compound; space group; system; theory; result
indium antimonide-IV; Cmcm, No. 63; uniaxial strain ε = +2.4% along [001]; PBEsol; "electronic density of states near the Fermi level (within about 0.4 eV) 0.379 states/eV per atom; uniaxial tensile stress (negative in compression) 1.008 GPa"
RhMnCaP2; I-4m2, No. 119; -; r2SCAN; electronic density of states near the Fermi level (within about 0.4 eV) 0.439 states/eV per atom
In4RhIr3; Im-3m, No. 229; -; r2SCAN; "electronic density of states near the Fermi level (within about 0.4 eV) 0.470 states/eV per atom; highest Gamma-point phonon wavenumber of the calculated cell 200.6 cm⁻¹"
Mg6IrRh2Cu3; C2/m; at 6 GPa; r2SCAN+SOC; electronic density of states near the Fermi level (within about 0.4 eV) 0.308 states/eV per atom